Simulation summary

GFN1-xTB (tight binding) gives a neutral N interstitial in Pt3Se4 (R-3m) (28-atom cell) a density of states within about 0.4 eV of the Fermi level of 0.434 states/eV per atom.
DFT (LDA) gives a 2D sheet of V2O5 (vanadium oxide) (#14) (1 layer) an ionization potential of 9.05 eV.
r2SCAN+SOC gives the (11-20) surface of Pt2SnBi (P-6m2) (4.2 Å film) (remark: doubtful) a density of states within about 0.2 eV of the Fermi level of 0.318 states/eV per atom.
r2SCAN+D3(BJ) predicts that a 2D sheet of ScSbSeTe2 (#12) (2 layers) has a calculated band gap of 1.16 eV.
DFT-PBEsol gives a neutral Zr vacancy in ZrPd2Si2 (I4/mmm) (25-atom cell) a density of states within about 0.4 eV of the Fermi level of 0.558 states/eV per atom.
MS1 predicts that a neutral O interstitial in Ga3N2P (R3) (24-atom cell, from the pure elements) (remark: doubtful: it includes the strain energy of another functional's geometry) has a formation energy of -0.59 eV.
rMS-RPBEl predicts that the (110) surface of TiCrMnAl (F-43m) (6.3 Å film) (remark: doubtful: it includes the strain energy of another functional's geometry) has a surface energy of 2.06 J/m2.
DFT-r2SCAN predicts that the point defect Cl_Se in CaLa2Se4 (calcium lanthanum selenide) (#122) (1 in 16) has a calculated widest gap near the Fermi level of 2.205 eV and a calculated gap between filled and empty levels of 0.000 eV.
DFT-PBEsol predicts that the point defect Nb_Ni in Ni (1 in 27) (remark: doubtful) has a net spin moment of the cell of 12.44 μB.
r2SCAN+D3(BJ) gives the (11-20) face of CaHfN2 (calcium hafnium nitride) (#166) (11.4 Å film) an ionization potential of 3.16 eV.
SevenNet-0 (machine-learned potential) predicts that hexagonal perovskite Ba5Ta4O15 has a formation energy of -3.06 eV/atom.
PET-MAD-S 1.6 (machine-learned potential) gives the point defect S_P in B2NP (#26) (1 in 16) a substitution energy of -0.32 eV.
DFT-PBEsol gives the (110) face of Ba3LaAg4 intermetallic (#123) (13.9 Å film) a work function of 2.51 eV.
HSEsol predicts that the (100) face of TiRuAgAl intermetallic (#119) (5.6 Å film) (remark: doubtful: it includes the strain energy of another functional's geometry) has a surface energy of 2.08 J/m2.
AM05 predicts that the (10-10) face of Ti6Bi2P (titanium bismuth phosphide) (#189) (12.5 Å film) (remark: doubtful: it includes the strain energy of another functional's geometry) has a surface energy of 1.25 J/m2.
r2SCAN+SOC predicts that Bi substituting for Al in Ti3AlC (Pm-3m) (1 in 8) has a substitution energy of 1.21 eV.